Simulation summary

At the r²SCAN level, an O atom (bonded to 2 In and 2 Ga; 3.32 Å from the defect) at an O vacancy (charge 0; the missing O was bonded to 2 In and 1 Zn; nearest metals Zn at 1.7 Å, In at 1.8 Å, In at 2.3 Å, Ga at 3.2 Å and Ga at 3.2 Å) in a-InGaZnO4 cooled at a rate of 270 × 10¹² K/s (remark: such values missed their lab check; a learned potential made the glass) shows a quadrupole coupling C_Q of ¹⁷O of 3.33 MHz and a field-gradient asymmetry η of 0.50.